Calculated properties

With DFT-r2SCAN, we obtain for BaCuO2 (barium cuprate) (space group #152) a lattice parameter a of 5.691 Å, a c-axis length of 6.942 Å, a ρ of 5.958 g/cm^3, an average nearest-neighbour interatomic distance of 2.057 Å and a minimum distance between any two atoms of 1.852 Å. With DFT-r2SCAN, we obtain for IrAgBi2O8 (space group #10) a lattice parameter a of 4.751 Å, a unit cell dimension b of 6.967 Å and a c-axis length of 4.792 Å. With DFT-r2SCAN, we obtain for Ga substituting for Zn in Ca3Cu2Zn2Sb4 (space group P-3m1) (1 in 6) a lattice parameter a of 4.458 Å, a c-axis length of 15.61 Å, an average nearest-neighbor distance at the 4-coordinate dopant site of 2.739 Å and a change in cell volume per atom of 0.474 %. Calculations on Bi substituting for Se in CuAlSeTe (space group I212121) (1 in 8) with DFT-r2SCAN yield a lattice parameter a of 5.846 Å, a unit cell dimension b of 5.871 Å, a c-axis length of 11.63 Å, an average nearest-neighbor distance at the 4-coordinate dopant site of 2.654 Å and a change in cell volume per atom of 1.996 %. Calculations on NiBiTe (space group #31) with DFT-r2SCAN yield a lattice parameter a of 4.006 Å, a unit cell dimension b of 5.419 Å and a c-axis length of 6.454 Å. With DFT-r2SCAN, we obtain for As-site Sb (Sb_As) (8-fold site) in Ca6As3O2 (space group #69) (1 out of 9) a lattice parameter a of 6.497 Å, a unit cell dimension b of 6.498 Å, a c-axis length of 23.73 Å, an average nearest-neighbor distance at the 8-coordinate dopant site of 3.122 Å and a change in cell volume per atom of 1.686 %. Calculations on C-site Ge (Ge_C) (next to 3 Nb and 3 V) in V2NbTa2C5 (space group #166) (1 out of 20) with DFT-r2SCAN yield a lattice parameter a of 3.129 Å, a c-axis length of 37.53 Å, an average nearest-neighbor distance at the 6-coordinate dopant site of 2.412 Å and a change in cell volume per atom of 2.868 %. Calculations on Yb3Si5 (space group #157) with DFT-r2SCAN (remark: doubtful) yield a lattice parameter a of 6.651 Å and a c-axis length of 4.121 Å. Calculations on Sn2SiGe3 (space group #1) with DFT-r2SCAN yield a lattice parameter a of 4.197 Å, a unit cell dimension b of 7.264 Å and a c-axis length of 11.08 Å. With DFT-r2SCAN, we obtain for Co-site Pt (Pt_Co) (site 2 of 2) in Co2NiCuAl4 (space group #25) (1 out of 8) a lattice parameter a of 2.846 Å, a unit cell dimension b of 4.093 Å, a c-axis length of 8.216 Å, an average nearest-neighbor distance at the 8-coordinate dopant site of 2.547 Å and a change in cell volume per atom of 1.741 %. Calculations on S-site I (I_S) (site 2 of 6) in NbW3S6Te2 (space group #156) (1 out of 18) with r2SCAN+D3(BJ) yield a lattice parameter a of 3.304 Å, a c-axis length of 25.51 Å, an average nearest-neighbor distance at the 3-coordinate dopant site of 2.775 Å and a change in cell volume per atom of 1.076 %. With DFT-PBEsol, we obtain for RuCo4Ga3 (space group #123) a lattice parameter a of 2.689 Å, a c-axis length of 12.76 Å, a ρ of 9.825 g/cm^3, an average nearest-neighbour interatomic distance of 2.473 Å and an average nearest-neighbor distance around Ga (CN = 12) of 2.541 Å. Calculations on Y2GaGe2 (space group #12) with DFT-r2SCAN yield a lattice parameter a of 7.373 Å, a unit cell dimension b of 8.590 Å, a c-axis length of 4.067 Å, a ρ of 6.067 g/cm^3, an average nearest-neighbour interatomic distance of 2.774 Å and an average nearest-neighbor distance around Ge (CN = 9) of 2.912 Å. With DFT-r2SCAN, we obtain for Ti-site Sc (Sc_Ti) in TiTaWAl (space group #216) (1 out of 8) a lattice parameter a of 6.414 Å, an average nearest-neighbor distance at the 8-coordinate dopant site of 2.817 Å and a change in cell volume per atom of 0.828 %. With DFT-r2SCAN, we obtain for HgGeSb2 (space group #122) a lattice parameter a of 6.384 Å and a c-axis length of 12.38 Å. With DFT-HSE06, we obtain for S-site P (P_S) in FrNa2AsS4 (space group #121) (1 out of 16) a lattice parameter a of 7.246 Å, a c-axis length of 9.047 Å, a ⟨dNN⟩ at the dopant site of 2.256 Å and a change in cell volume per atom of 0.710 %.